First-principles data

- TaNbSi3C5 [P3m1, No. 156], neutral Ta self-interstitial, 40-atom host supercell, chemical potentials taken from the elemental phases: HSE06 hybrid DFT (remark: doubtful: it includes the strain energy of another functional's geometry) defect formation enthalpy ΔHf 4.2 eV
- HfRh2Al5 [I4/mmm], neutral Hf-on-Al antisite (13-fold site), 40-atom cell, from the pure elements: MACE-MPA-0 (machine-learned potential) defect formation enthalpy ΔHf 0.8 eV
- Pd12CuSb3 [P4/mmm, No. 123], neutral Sb vacancy defect (site 1 of 2), 32-atom host supercell, chemical potentials taken from the elemental phases: r2SCAN meta-GGA defect formation enthalpy ΔHf 2.8 eV
- Sr2PdNi3As4 [P-4m2], neutral Ni vacancy (4-fold site), 30-atom cell, from the pure elements: PET-OMat-S (machine-learned potential) defect formation enthalpy ΔHf 0.3 eV